Simulation summary

At the r²SCAN+rVV10 level, an individual chromium atom adsorbed on Si(111) whose outermost atoms are each terminated by one fluorine atom (remark: an idealized termination) shows a distance to the nearest F atom (at its lowest site) of 2.03 Å, a height above the clean surface's outermost atom (at its lowest site) of 0.26 Å and a magnitude of its Hirshfeld spin moment (at its lowest site) of 4.47 μB.